DFT results

Q: What does r²SCAN+rVV10 give for a Sr_In center in zinc-blende InSb (F-43m)?
A: The distance between Sr and its nearest neighbor Sb in the +1 charge state is 3.16 angstrom, the off-center displacement of Sr (charge state +1) is 1.48 angstrom, the distance between Sr and its nearest neighbor Sb in the -1 charge state is 3.11 angstrom and the off-center displacement of Sr (charge state -1) is 2.27 angstrom.